First-principles data

RPBE//r2SCAN+rVV10 predicts that the reaction N-H* + TiF4 → N-TiF3* + HF (first ligand exchange) on NH2/NH-terminated β-Si3N4(0001) (6.0 and 6.0 nm⁻², respectively) (1.50 nm² cell) (remark: not checked against measurements) has an initial-state adsorption energy ΔE_ads (negative if energetically favourable) of -0.14 eV, a reaction energy after byproduct desorption, relative to the separated reactants of 0.85 eV, a reaction energy from separated reactants to separated products at the most favorable site found of 1.29 eV, a ΔE (separated reactants → adsorbed products, before desorption) of 1.00 eV and a desorption energy of the gaseous byproduct of -0.15 eV.

PW6B95-D3(BJ)//ωB97X-D3(BJ) predicts that an intermediate of the gas-phase ligand exchange MoH2(EtCp)2 + AlH3 → MoH3(EtCp) + AlH2(EtCp) (singlet, with both the old and the new bonds) (remark: not checked against measurements) has an enthalpy at 298 K with respect to the infinitely separated reactants of 5.8 kJ/mol.

HSE06 on r2SCAN geometries predicts that a Ga atom (with a share of the trapped electrons; neighbours O at 1.89, 1.92 and 2.00 Å; nearest metal Zn at 2.60 Å; 1.37 Å from the defect) at an O vacancy holding one H (charge -1; as H on metal; the missing O was bonded to 2 Ga and 1 Zn; nearest metals Ga at 1.4 Å, Zn at 1.9 Å, Ga at 2.3 Å, Ga at 3.0 Å and Zn at 3.4 Å) in amorphous InGaZnO4 (a-InGaZnO4) (remark: such values missed their lab check; a learned potential made the glass; it may ionize in a larger cell; metals trap two of the electrons, and in HSE06 such forms are almost never as stable as charge +1) has a ⁷¹Ga QCC (C_Q) of -19.9 MHz and an electric field gradient asymmetry parameter of 0.35.

DFT-LDA gives monoclinic ZrO2 (P21/c) alloyed with Ge and Ce at 3.12% and 3.12% of the metal sites, respectively (stress-free, one quasi-random Zr30GeCeO64 cell) (remark: not checked against measurements) an E − E_Pca2_1 of -29.3 meV per formula unit.

r2SCAN+rVV10 predicts that a Ti atom (in ClTi; bonded to Cl, and to 3 O of the surface) of the adsorbed product of the step O-H* + (O)2TiCl2* → (O)3TiCl* + HCl (earlier: TiCl4 binds at O-H and loses Cl as HCl, then the grafted group loses Cl as HCl to another O-H) on hydroxylated α-Al2O3(0001), with 15.3 bridging OH per nm² (coverage 0.73 per nm²) (remark: the product may have lower forms) has a Ti-Cl bond distance of 2.27 Å, a minimum adsorbate–substrate bond length d(Ti–O) of 1.78 Å, a distance from Ti to the farthest surface O atom bonded to it of 1.80 Å and a height along the surface normal, measured from the adsorbate-free slab's topmost heavy atom of 0.7 Å.

PBEsol ΔSCF on r2SCAN geometries predicts that the V_Hf–F_O center in hafnon (hafnium(IV) silicate) (charge -3, atom: Hf with 7 O at 1.96 to 2.33 Å and 1 F at 2.40 Å, 2.4 Å from the defect) (remark: such values missed their lab check, which had only other elements; the frozen core may make Hf's shifts 10 to 20% too large) has an E_B(Hf 4f) − E_B(Hf 4f, perfect crystal) of -0.70 eV.

GGA-PBEsol gives a single Pd adatom on a free monolayer of MoS2, with one top S in 16 missing (unreacted with the surface) (remark: the same calculation in r2SCAN+rVV10 missed its lab check) an energy required to remove the adatom from the surface to vacuum as a free atom of 4.58 eV.

TASK on r2SCAN+rVV10 geometries gives a short-circuited metal/ferroelectric/metal stack of wurtzite Al0.67Sc0.33N (0001) on Pt(111), topped by W(110) (8 cation planes thick, ordered alloy with zigzag chains of the rarer cation, fcc Pt and bcc W strained to fit the film, abrupt single-domain model, at the bottom electrode) (remark: the same calculation in r2SCAN+rVV10 missed its lab check; an electrode reconstructed; includes any change in the interface's bonding) a change in electron barrier height on polarisation reversal (pointing away from the electrode minus towards it) of -0.43 eV.

r2SCAN ΔSCF on r2SCAN+rVV10 geometries predicts that a Cl atom (in Cl5Si2; bonded to Si; Cl-Si 2.23 Å) of the adsorbed product of the step O-H* + Si2Cl6 → O-Si(SiCl3)Cl2* + HCl (SiCl3 = trichlorosilyl) on hydroxylated monoclinic HfO2(001), with 7.6 bridging OH per nm² (coverage 0.95 per nm²) (remark: not checked against measurements; the product may have lower forms) has a Cl 2p3/2 binding energy minus that of Cl bonded to Si in gaseous Si2Cl6 of -3.27 eV, a Cl 2p3/2 BE shift, initial-state part (reference: Cl bonded to Si in gas-phase Si2Cl6) of -2.01 eV and a final-state contribution to the Cl 2p3/2 core-level shift relative to Cl bonded to Si in gas-phase Si2Cl6 of -1.26 eV.

optB88-vdW//rev-vdW-DF2 predicts that the reaction Ta(CH3)(NH)Cl2* → Ta(CH3)Cl2* + NH* on N-terminated ε-TaN(10-11) (remark: this method puts whole depositions too far uphill) has a surface reaction energy ΔE, each adsorbate in its own cell of 0.10 eV.

transition-state theory on RPBE//r2SCAN+rVV10 gives the etch step (*Ge)2Ge(OH)2 + H2O(g) + H2O(g) → (*Ge)Ge(OH)3 + *GeH + H2O(g) (H2O breaking the Ge-Ge back bond, with a second H2O as the proton's relay; once the site has reacted with 1 H2O) on Ge(111), with one H on each top Ge atom (1.25 nm² cell) (remark: r2SCAN+rVV10 missed its lab check on barriers) a log10(k/s⁻¹) for barrier crossing from the adsorbed state at 25 °C of -21.4 and a log10(k/s⁻¹) for barrier crossing from the adsorbed state at 250 °C of -7.2.

DD-PBE0 on HSE06 geometries gives the S_C–C_Si center in 4H-carborundum (4H polytype, charge +1, spin 1/2, on the hexagonal site of C and the quasi-cubic site of Si, about Cs symmetry, nucleus: Si with 4 C at 1.87 to 1.90 Å, 2.63 Å from the atom with the most spin) a N↑ − N↓ in the atom's Voronoi cell of 0.030 electrons.

HSE gives a vacancy of Ga next to a vacancy of Sb in zinc-blende GaSb in F-43m (in its lowest form at each charge) (remark: a charge isn't stable at this strain; not checked against measurements) a change in defect formation energy at +2% biaxial strain in the (001) plane, most favorable orientation, charge state -2, Fermi level at the VBM of -154 meV.

spin-polarized r2SCAN+rVV10 on geometries relaxed without spin predicts that the TiC/o-Hf0.5Zr0.5O2/TiC stack in short circuit ((001)-oriented Pca2_1 film, Ti-terminated (111) electrodes) (8 cation planes thick, ordered alloy, rock-salt TiC strained to fit the film, abrupt single-domain model, polarization counted from cubic fluorite, polarized from bottom to top, with one O moved from the film's outermost layer into the electrode at the top interface, one per 79 Å², neutral cell) (remark: the same calculation in r2SCAN+rVV10 missed its lab check; an electrode reconstructed; the defect may be spread over several sites; the film became distorted at an interface) has a ΔE for O transfer (film → electrode) of 0.41 eV.

HSE06 on r2SCAN geometries predicts that an O atom (bonded to 2 In and 1 Ga; 3.33 Å from the defect) at an O vacancy (charge +2; the missing O was bonded to 1 In and 2 Ga; nearest metals In at 2.4 Å, Ga at 2.5 Å, Ga at 2.6 Å, Ga at 2.8 Å and Ga at 3.2 Å) in amorphous ternary oxide containing indium and gallium in a mole ratio of 1 to 2 (remark: such values missed their lab check; a learned potential made the glass; includes a lasting rearrangement of the glass) has a C_Q (e²qQ/h) of ¹⁷O of 4.90 MHz.

PBEsol ΔSCF on r2SCAN+rVV10 geometries predicts that a C atom (in C8H24N4Ta; bonded to 3 H and N; one of 8 alike) of the adsorbed product of the step Ta(NMe2)5 → Ta(NMe2)4* + NMe2* on adsorbate-free Cu (111) facet (coverage 1.14 per nm²) (remark: not checked against measurements; the product may have lower forms; the hole is probably overscreened in this small cell) has a C 1s XPS chemical shift vs. C bonded to 3 H and N in gas-phase Ta[N(CH3)2]5 (adsorbate-free surface work function added) of 0.40 eV.